DFT results

r2SCAN run on O monovacancy next to 2 Al substituted for 2 Hf near the interface of amorphous InGaZn4O7 capped with amorphous HfO2, 0.2 Å into the amorphous HfO2 from interface 1 (remark: one site in one model; shallow levels aren't counted; includes a wider rearrangement of the stack) finished: lowest-formation-energy charge state across the whole amorphous InGaZn4O7 band gap = 0.00 e